compound & symmetry & functional & imaginary part of the interband dielectric function at 0.5 eV & imaginary part of the interband dielectric function at 0.75 eV & imaginary part of the interband dielectric function at 1 eV & imaginary part of the interband dielectric function at 1.25 eV & imaginary part of the interband dielectric function at 1.5 eV & imaginary part of the interband dielectric function at 2 eV \\
\hline
ErNi10Si2 & P4/nmm & r2SCAN meta-GGA & 88 & 65 & 46 & 34 & 28 & 23 \\
LaHoPdTe$_{3}$ & P2$_{1}$/m & r²SCAN+rVV10 & 1.8 & 2.3 & 2.4 & 3.5 & 3.9 & 8.1 \\